Computed values

According to PET-OMat-S (machine-learned potential), chlorine incorporated on the nitrogen sublattice (next to 4 Hf and 2 Zr) in HfN$_{2}$Zr (#2) (sublattice concentration 1/16) has a substitutional energy of 4.3 eV.